First-principles data

With rSCAN, we obtain for monoclinic Sn3Ge4S3Te4 in Cm a theoretical largest energy gap near the Fermi level of 0.483 eV and a theoretical HOMO-LUMO energy gap ΔEHL of 0.483 eV.
Experiment gives CdSiP2 (I-42d) a band gap of 2.2 eV (chalcopyrite, 0 K). Calculations on CdSiP2 in I-42d with DD-r2SCANH yield a theoretical largest energy gap near the Fermi level of 2.094 eV and a theoretical HOMO-LUMO energy gap ΔEHL of 2.094 eV.
Calculations on UOF4 in R3m with HSEsol yield a theoretical largest energy gap near the Fermi level of 4.964 eV and a theoretical HOMO-LUMO energy gap ΔEHL of 4.964 eV.
Calculations on a neutral S vacancy in monoclinic Cu2HgSiS2Se2 in C2 (simulation box of 32 atoms) with HSE06 hybrid DFT yield a theoretical largest energy gap near the Fermi level of 1.153 eV and a theoretical HOMO-LUMO energy gap ΔEHL of 1.153 eV.
With HSE06 hybrid DFT, we obtain for S replacing Te (site 4 of 5) in monoclinic Sn3Ge4Se2Te5 in Cm (6.67% S doping) a theoretical largest energy gap near the Fermi level of 0.328 eV and a theoretical HOMO-LUMO energy gap ΔEHL of 0.328 eV.
In experiments on undoped GeO2 (hexagonal, quartz type, P3121), the band gap is 6.6 eV. Calculations on Cd replacing Ge in quartz-type germanium dioxide (substitution level 1/9) with HSEsol yield a theoretical largest energy gap near the Fermi level of 2.446 eV, a theoretical HOMO-LUMO energy gap ΔEHL of 1.107 eV, a net spin magnetic moment per cell of 2 μ_B and a maximum local spin moment of 0.725 μ_B.
Calculations on monoclinic Hf2Sn2S5Se3 in Pm with HSE06+D3(BJ) yield a theoretical largest energy gap near the Fermi level of 1.196 eV and a theoretical HOMO-LUMO energy gap ΔEHL of 1.196 eV.
As measured, undoped Nb2O5 (amorphous) has a band gap of 3.4 eV. With r2SCAN-L, we obtain for Se replacing Nb in zeta-niobium pentoxide (substitution level 1/8) a theoretical largest energy gap near the Fermi level of 1.887 eV and a theoretical HOMO-LUMO energy gap ΔEHL of 0.404 eV.
With r2SCAN+rVV10, we obtain for a neutral O vacancy in monoclinic Ba2Mn2As2O in C2/m (simulation box of 28 atoms) a theoretical largest energy gap near the Fermi level of 0.756 eV and a theoretical HOMO-LUMO energy gap ΔEHL of 0.756 eV.
With HSE12, we obtain for Si replacing In in wolframite indium niobate (substitution level 1/4) a theoretical largest energy gap near the Fermi level of 3.471 eV, a theoretical HOMO-LUMO energy gap ΔEHL of 1.430 eV, a net spin magnetic moment per cell of 1 μ_B and a maximum local spin moment of 0.498 μ_B.
With AM05, we obtain for As replacing N (site 5 of 6) in monoclinic BaN6 (barium azide) in P21/m (substitution level 1/48) a theoretical largest energy gap near the Fermi level of 2.921 eV and a theoretical HOMO-LUMO energy gap ΔEHL of 2.921 eV.
With HSE06 hybrid DFT, we obtain for BaTl2Cr2O8 in R-3m a theoretical largest energy gap near the Fermi level of 3.554 eV and a theoretical HOMO-LUMO energy gap ΔEHL of 3.554 eV.
Calculations on S replacing Br (site 2 of 5) in monoclinic CsHf2Br9 in P2/c (substitution level 1/36) with r2SCAN meta-GGA (remark: doubtful) yield a theoretical largest energy gap near the Fermi level of 2.066 eV.
With AM05, we obtain for a neutral H interstitial in rhombohedral TlTaF6 in R-3 (simulation box of 32 atoms) a theoretical largest energy gap near the Fermi level of 4.884 eV and a theoretical HOMO-LUMO energy gap ΔEHL of 0.000 eV.
Calculations on tetragonal RbNaMg2Bi2 in P4mm with PBEsol0 yield a theoretical largest energy gap near the Fermi level of 1.195 eV and a theoretical HOMO-LUMO energy gap ΔEHL of 1.195 eV.
Calculations on Te replacing Zn in orthorhombic zinc silicon nitride (substitution level 1/8) with HSE06 hybrid DFT yield a theoretical largest energy gap near the Fermi level of 2.252 eV and a theoretical HOMO-LUMO energy gap ΔEHL of 2.252 eV.
Calculations on triclinic In5Al2Sb7 in P1 with PBE0 yield a theoretical largest energy gap near the Fermi level of 1.554 eV and a theoretical HOMO-LUMO energy gap ΔEHL of 1.554 eV.
Calculations on rhombohedral BiInO3 (bismuth indate) in R3c with HSE06 hybrid DFT yield a theoretical largest energy gap near the Fermi level of 4.379 eV and a theoretical HOMO-LUMO energy gap ΔEHL of 4.379 eV.
Calculations on Rb replacing Sr in rhombohedral SrIn2SnO6 in R3 (substitution level 1/4) with HSE06 hybrid DFT yield a theoretical largest energy gap near the Fermi level of 2.160 eV, a theoretical HOMO-LUMO energy gap ΔEHL of 0.000 eV, a net spin magnetic moment per cell of 1 μ_B and a maximum local spin moment of 0.154 μ_B.
Calculations on a neutral O vacancy (next to 1 Ge and 1 Ti) in monoclinic ZrTiGe2O8 in P2 (simulation box of 24 atoms) with DFT (PBEsol) yield a theoretical largest energy gap near the Fermi level of 1.279 eV and a theoretical HOMO-LUMO energy gap ΔEHL of 1.279 eV.
Calculations on Sb substituting for S (site 2 of 10) in AgZn3InS5 in P1 (1 in 20) with HSEsol yield a theoretical largest energy gap near the Fermi level of 1.110 eV, a theoretical HOMO-LUMO energy gap ΔEHL of 1.110 eV, a net spin magnetic moment per cell of 1 μ_B and a maximum local spin moment of 0.429 μ_B.
With TASK, we obtain for tetragonal PtSe in P42/m a theoretical largest energy gap near the Fermi level of 0.425 eV and a theoretical HOMO-LUMO energy gap ΔEHL of 0.425 eV.
Calculations on Mg replacing In in rhombohedral InFeB2O6 in R-3 (substitution level 1/7) with DFT-LDA (remark: not the ground state) yield a theoretical largest energy gap near the Fermi level of 0.705 eV and a theoretical HOMO-LUMO energy gap ΔEHL of 0.000 eV.
With r2SCAN meta-GGA, we obtain for a neutral Si vacancy (site 2 of 2) in tetragonal MgBeSi2As4 in I-4 (simulation box of 64 atoms) a theoretical largest energy gap near the Fermi level of 0.874 eV and a theoretical HOMO-LUMO energy gap ΔEHL of 0.000 eV.
Calculations on a neutral Mo vacancy (next to 2 S, 2 Se and 2 Te) in triclinic Mo3S3Se2Te in P1 (simulation box of 36 atoms) with HISS (remark: doubtful) yield a theoretical largest energy gap near the Fermi level of 0.524 eV.
Calculations on Bi substituting for Se (next to 1 Ca, 4 Mg and 1 Mn) in CaMg2MnSe4 in Fmmm (1 in 16) with HSE06 hybrid DFT yield a theoretical largest energy gap near the Fermi level of 0.580 eV, a theoretical HOMO-LUMO energy gap ΔEHL of 0.390 eV, a net spin magnetic moment per cell of 1 μ_B and a maximum local spin moment of 4.582 μ_B.
Calculations on Ni replacing Ge in phenacite-type germanium nitride (16.7% Ni doping) with B3PW91 (remark: doubtful) yield a theoretical largest energy gap near the Fermi level of 0.219 eV.
With HSE06 hybrid DFT, we obtain for tetragonal Be2SnSiAs4 in I-4 a theoretical largest energy gap near the Fermi level of 1.314 eV and a theoretical HOMO-LUMO energy gap ΔEHL of 1.314 eV.
With HSE06 hybrid DFT, we obtain for a neutral H interstitial in rhombohedral KNa2Ag3P2 in R-3m (simulation box of 32 atoms) a theoretical largest energy gap near the Fermi level of 0.896 eV and a theoretical HOMO-LUMO energy gap ΔEHL of 0.000 eV.
With HSE06 hybrid DFT, we obtain for Ge replacing In in orthorhombic InGa2AlP4 in Pmm2 (substitution level 1/4) a theoretical largest energy gap near the Fermi level of 1.564 eV and a theoretical HOMO-LUMO energy gap ΔEHL of 0.000 eV.
Calculations on B replacing Ga in trigonal GaAl3N2P2 in P3m1 (substitution level 1/4) with HISS yield a theoretical largest energy gap near the Fermi level of 1.160 eV and a theoretical HOMO-LUMO energy gap ΔEHL of 1.160 eV.
Experimentally, LaSF (tetragonal, PbFCl type, P4/nmm) has an optical gap of 3.0 eV (diffuse reflectance). Calculations on hexagonal LaSF (lanthanum fluorosulfide) in P-6m2 with r2SCAN meta-GGA yield a theoretical largest energy gap near the Fermi level of 2.022 eV and a theoretical HOMO-LUMO energy gap ΔEHL of 2.022 eV.